DFT results

r2SCAN+rVV10 run on Rb2Ni9In7 (P-3m1) finished: percentage area of the main crystallographic form in the equilibrium habit = 78 %, crystal elongation from the Wulff construction = 1
r2SCAN run on KLa8AlTi3Ta8O40 (P-1) finished: percentage area of the main crystallographic form in the equilibrium habit = 83 %, flatness of the crystal's equilibrium form = 9.83, crystal elongation from the Wulff construction = 1.13